compound  case  method  remark  transition-state energy relative to the final state, ETS − EFS [eV]
Si(111) with one F on each top Si atom  etch step (*Si)3SiF + FNO(g) → (*Si)2SiF2 + *Si(NO) (FNO breaking the Si-Si back bond), 1.15 nm² cell  HSE06-D3(BJ)//r²SCAN+rVV10  r2SCAN+rVV10 missed its lab check on barriers; a lower path may exist; a structure isn't fully relaxed; other bonds change too; the path was followed in a higher electronic state  2.55